First-principles data

a CuAu-ordered GaInSb₂(100) slab in P-4m2, #115 was studied in r2SCAN (remark: on the InSb side of (100), C next to In, O to In and Sb, at a higher saddle than the lowest, with the bond at 1.75 Å), where its TS energy for CO₂ bond scission calculated with the r2SCAN meta-GGA equals 1.81 eV. Within r2SCAN, the (031) surface of Cu13Si2 in P-1 (remark: on (031), C next to Cu, O to Cu and Si, at a higher saddle than the lowest, with the bond at 1.61 Å) is found to have a TS energy for CO₂ bond scission calculated with the r2SCAN meta-GGA of 0.79 eV. Within r2SCAN, the (111) surface of Cu15Si4 in I-43d (remark: on the Cu6Si side of (111), C next to Cu, O to Si, at a higher saddle than the lowest, with the bond at 1.44 Å) is found to have a TS energy for CO₂ bond scission calculated with the r2SCAN meta-GGA of 0.69 eV.